DFT results

PBEsol predicts that O diffusion along the Σ19 (116)[1-10] symmetric tilt grain boundary in bcc Mo (remark: the same calculation in r2SCAN missed its lab check) has a relative energy of substitutional O, referenced to the most stable O state there of 0.93 eV and a ΔE(O_i) relative to the most stable O state there of 0.00 eV.
HSE06 predicts that a nearest-neighbor $\mathrm{Hf_{Si}}$–$\mathrm{N_{O}}$ pair in alpha-quartz SiO$_{2}$ (charge +2, spin 1/2, about C1 symmetry, nucleus: O with 2 Si at 1.58 to 1.64 Å, 2.76 Å from the atom with the most spin) has an isotropic ¹⁷O HFCC of -4.42 MHz, an anisotropic part b of the ¹⁷O hyperfine interaction (A∥ = a$_{iso}$ + 2b) of -3.92 MHz, a nuclear quadrupole coupling constant of ¹⁷O of -5.42 MHz, an electric field gradient asymmetry parameter of 0.08, a net unpaired spin inside the atomic Voronoi polyhedron of 0.020 electrons and a net s-electron spin within the atom's projector augmented-wave sphere of 0.001 electrons.
r²SCAN predicts that a $\mathrm{Rh_{Ti}}$ center in TiAl$_{3}$ (space group I4/mmm, #139) (remark: not checked against measurements) has a heat of solution of rhodium (references: bulk Rh and bulk Ti) of -0.11 eV.
HISS gives a $\mathrm{Tc_{In}}$ center in bixbyite In$_{2}$O$_{3}$ (space group Ia$\bar{3}$, #206) (In site with 6 O ligands, mean bond length 2.18 Å, net spin moment 2 μB when the charge is +2 and 3 μB when it is +1, metastable geometry at charge +2) (remark: such values missed their lab check) a vertical optical emission energy, conduction band to defect, charge +2 before capture of 1.46 eV and an optical ionization energy (vertical) for electron detrapping from charge +1 of 3.51 eV.
HSE06 on r2SCAN geometries gives an O atom (bonded to 3 Ga; 3.49 Å from the defect) at an O vacancy (charge +2; the missing O was bonded to 3 Ga; nearest metals Ga at 2.4 Å, Ga at 2.7 Å, Ga at 2.9 Å, Ga at 3.3 Å and Ga at 3.5 Å) in In-Ga-Zn oxide (amorphous, 1:4:1 metal atomic ratio) (remark: such values missed their lab check; a learned potential made the glass) a ¹⁷O NMR quadrupolar coupling parameter C_Q of 6.39 MHz.
HSE06 on r2SCAN+rVV10 geometries gives layered hexagonal (held flat) AlN with Zn on 4.17% of the cation sites and Ge on 4.17% of the cation sites (stress-free, one quasi-random Al44Zn2Ge2N48 cell) (remark: this method missed its lab check) a theoretical bandgap (counting any defect levels) of 4.1 eV.
PBEsol gives Pb diffusion in bulk Rh (remark: the same calculation in r2SCAN missed its lab check) a relative energy of substitutional Pb, referenced to the most stable Pb state there of 0.00 eV and a ΔE(Pb_Rh–V_Rh) vs. the lowest-energy Pb configuration there of 1.50 eV.
transition-state theory on HSE06-D3(BJ)//r2SCAN+rVV10 with a ωB97M-V cluster correction gives the reaction Si-H* + Ti(OMe)4 → Si-Ti(OMe)3* + MeOH (ligand exchange on a hydrogen-ended surface) on Si(100)-2×1 slab with the dangling bond of every dimer atom saturated by one H (simulation cell of area 1.18 nm²) (remark: not checked against measurements) a log_10 k(100 °C) for barrier crossing by the adsorbed reactant (k in s⁻¹) of -5.6, a log_10 k(200 °C) for barrier crossing by the adsorbed reactant (k in s⁻¹) of -1.7, a log_10 k(300 °C) for barrier crossing by the adsorbed reactant (k in s⁻¹) of 0.8 and a log_10 k(400 °C) for barrier crossing by the adsorbed reactant (k in s⁻¹) of 2.5.
r2SCAN+rVV10 gives a single Ta adatom on a WSe$_{2}$ monolayer (remark: the adatom is metastable, as it's lower once it enters or rearranges the surface) a nearest-neighbour distance to Se at the preferred adsorption site of 2.52 Å, a height h at the preferred adsorption site, above the top atom of the clean surface of 1.60 Å, an atoms-in-molecules (AIM) charge at the lowest-energy site of 0.72 e and a Hirshfeld spin moment (absolute value) of the adsorbed atom at its global-minimum adsorption site of 3.02 μ_B.
ωB97M-V/SMD//B3LYP-D4 gives the intermediate in the aqueous cleavage of the Sn-O bond of Sn(OH)3-OIn(OH)2(H2O) (a cluster model of an oxide of In, Ga, Zn or Sn, such as IGZO or ITO) by H2O2 (keeping its O-O bond) (3 further explicit waters, etchant at 1 mol/L, a path on which the metal first binds the new group; at this point: with the bond whole and a new group other than water on the metal) a Wiberg bond index (WBI) for the Sn-O bond to the departing group of 0.39, an IAO-derived charge of the tin center of 1.92 e and a leaving O atom charge (IAO) of -0.88 e.
RPBE predicts that interstitial carbon in the asymmetric Σ17 (1 $\bar{5}$ 5)/($\bar{7}$ $\bar{1}$ 1) boundary with 61.9° misorientation in fluorite-structured CoSi$_{2}$ (ML-potential energy ranking 14 of 107 (1 = lowest energy), solute loading 0.99 atoms per nm²) (remark: not checked against measurements) has a segregation energy relative to the most stable site in bulk CoSi$_{2}$ (negative if bound) of -0.07 eV.
r2SCAN with a full core hole gives the O atom (of those within 4 Å) whose 1s level changes most at an O vacancy (charge 0) in a-InGaZnO$_{4}$ (low density, 4.75 g/cc) (remark: such values missed their lab check; a learned potential made the glass; some sites aren't minima in HSE06; some sites include a lasting rearrangement of the glass) an onset energy E$_{onset}$ of the O K absorption edge at 0.25 Mb (average of the 6 sites with a first coordination shell of 1 In, 1 Ga and 1 Zn, 1 eV broadening, calibrated against the measured ZnO peak) of 531.13 eV, an O K-edge NEXAFS centroid position (528 to 548 eV, broadened by 1 eV, energy axis calibrated on the experimental ZnO peak, mean of 32 absorbing sites) of 538.41 eV, a spectral centre of mass of the O K-edge absorption (528 to 548 eV, 1 eV smearing, calibrated using the measured peak of ZnO, minimum among 32 sites) of 538.08 eV, a highest O K-edge XAS centroid among 32 sites (528–548 eV window, 1 eV broadening, aligned to the experimental peak of ZnO) of 539.02 eV, an O K-edge centroid scatter (1σ, 32 sites) of 0.20 eV and a normalized first moment of the O K-edge XAS (528 to 548 eV, 1 eV broadening, aligned to the measured ZnO peak), averaged across the 5 sites with bonds to 2 In and 1 Ga of 538.53 eV.
r²SCAN predicts that a Zn atom (bonded to 4 O; 3.32 Å from the defect) at interstitial H (charge -1; as H on metal; nearest metals Zn at 1.6 Å, Zn at 1.7 Å, Zn at 2.4 Å, Zn at 2.5 Å and In at 3.1 Å) in amorphous In-Zn oxide (In:Zn = 1:5) (remark: not checked against measurements; a learned potential made the glass; usually not the lowest form at this charge; without the cell's charged background, about 0.2 eV higher per unit of positive charge; with the core hole its sign may differ) has an initial-state Zn 1s core-level binding energy shift relative to the Zn average in the defect-free film of -0.29 eV and a Zn 1s BE shift (initial state only, same atom, defective minus pristine) of -0.39 eV.
ωB97M-V//ωB97X-D3(BJ) predicts that the gas-phase dissociation Pd(OH)(Me-amd)⁺ → Pd(OH) + Me-amd⁺ (rearranged) (Me-amd: N,N'-dimethylacetamidinato) (remark: not checked against measurements) has a ΔE$_{diss}$(0 K) of 3.17 eV.
r2SCAN-D4//ωB97X-D3(BJ) gives the reactant complex of the gas-phase protolysis NbBr5 + (CH3)3CNH2 → Nb((CH3)3CNH)Br4 + HBr (singlet) (remark: not checked against measurements) an enthalpy relative to the separated reactants at 298 K of -102.3 kJ mol⁻¹.
PBE0-D3(BJ)//ωB97X-D3(BJ) gives gaseous Co(CH3N(CH3)NH)(acac) (acac: acetylacetonate) (remark: a ground state's spin is unsure) a quartet-to-doublet spin-state energy difference, E$_{doublet}$ − E$_{quartet}$ of 7.1 kJ mol⁻¹.
r2SCAN+rVV10 gives the 10-cation-layer α-Ga$_{2}$O$_{3}$(10$\bar{1}$0) slab (corundum, R$\bar{3}$c) in vacuum (hkl in the 5.0 × 5.0 × 13.4 Å cell setting, 3 H$_{2}$O/67 Å² adsorbed on each face) (remark: not checked against measurements; sensitive to the arrangement of H) an abs(E$_{vac}$(top face) − E$_{vac}$(bottom face)) of 0.00 eV.
HSE06 (relaxed in HSE06) gives O at an interstitial site in amorphous Ga-Zn oxide (Ga:Zn = 2:1 at. ratio) (at a site where it rests at charge 0 as a peroxide ion, with O bonded to Ga at 1.89 Å, Ga at 2.00 Å, Zn at 2.45 Å, and O bonded to Zn at 1.97 Å, Ga at 2.07 Å) (remark: a learned potential made the glass; not checked against measurements, and a related check on crystals missed; one site in one model) an effective correlation energy U of -0.83 eV.
r²SCAN gives ZnO (space group P6$_{3}$mc, #186) (wurtzite phase, under uniaxial tensile stress in the [2$\bar{1}$$\bar{1}$3] direction) a σ$_{true}$ (tension, ε = 15%) of 17.6 GPa, a σ$_{true}$ (tension, ε = 17.5%) of 19.8 GPa, a σ$_{true}$ (tension, ε = 19%) of 20.2 GPa, a σ$_{true}$ (tension, ε = 19.6%) of 20.2 GPa, a σ$_{true}$ (tension, ε = 20%) of 20.2 GPa and a σ$_{true}$ (tension, ε = 20.3%) of 20.1 GPa.
HSE06 ΔSCF predicts that an O atom (bonded to 1 C at 1.49 Å and 2 Al at 1.75 to 2.17 Å; 2.1 Å from the defect's centre; 0.6 Å into the amorphous Al2O3 from the interface at the C face (000-1) of 4H-SiC) at an O vacancy (charge +2; 1.8 Å into the amorphous Al2O3 from the interface at the C face (000-1) of 4H-SiC) in a stack of Al$_{2}$O$_{3}$ on (0001)-oriented SiC (4H polytype) (remark: atoms' shifts narrowly missed their lab check; one small model of the interface; includes a wider rearrangement of the stack; atoms move off their sites) has an O 1s binding energy shift with respect to the same atom without the defect of 1.42 eV.
r2SCAN on r2SCAN+rVV10 geometries predicts that the reaction Ge-O + CH3OH → Ge-OCH3 + H-O of one molecule with one Ge-O bond in GeO$_{2}$ with an amorphous structure (representative scissile bond of 1.74 Å, attacked Ge center 4-fold coordinated by O, departing O 2-fold by Ge with a bond angle of 126°) (remark: barely checked against measurements; a learned potential made the glass; probably about 0.2 eV too low, to judge by coupled cluster on molecules; the highest of 2 saddles) has a transition-state energy relative to the gas-phase molecule and pristine glass of 1.21 eV.
PBEsol ΔSCF on r2SCAN+rVV10 geometries predicts that an N atom (in a molecule with no bond to the surface; bonded to 2 C and Hf; one of 3 alike) of intact adsorbed HfCp(NMe2)3 on β-Si$_{3}$N$_{4}$(0001) surface with 6.0 NH$_{2}$ and 6.0 NH groups per nm² (areal coverage of 0.67 per square nanometer) (remark: its lab check passed, but had no case like this) has a N 1s core-level binding energy (CLBE, from the surface's pre-adsorption vacuum level, aligned to one measured peak) of 402.37 eV and a ΔE$_{B}$(N 1s) relative to the substrate line of 1.82 eV.
LDA predicts that Al$_{0.75}$Sc$_{0.25}$N with 6.25% cation-site Si doping compensated by 2.08% cation-site vacancies in the layered-hexagonal (h-BN-type) phase, layers held planar (epitaxially strained to the (0001) plane of the wurtzite phase at -2% biaxial strain, single Al$_{32}$Sc$_{12}$Si$_{3}$N$_{48}$ SQS) (remark: the same calculation in HSE06 missed its lab check) has a theoretical bandgap (counting any defect levels) of 1.8 eV.
LAK on r2SCAN geometries gives an O atom (neighbours Ga at 1.87 Å (which has 4 O), Ga at 1.98 Å (4 O), Ga at 1.99 Å (4 O), In at 2.28 Å (6 O); H at 2.28 Å; 2.28 Å from the defect) at an O vacancy holding two H (charge 0; as two H on metals; the missing O was bonded to 3 Ga; nearest metals Ga at 2.0 Å, Ga at 2.1 Å, Ga at 2.5 Å, Ga at 3.4 Å and In at 3.5 Å) in amorphous indium gallium oxide with an atomic In:Ga ratio of 1:5 (remark: such values missed their lab check; a learned potential made the glass) a ¹⁷O NMR quadrupolar coupling parameter C_Q of -1.70 MHz and a quadrupolar asymmetry parameter η$_{Q}$ of 0.83.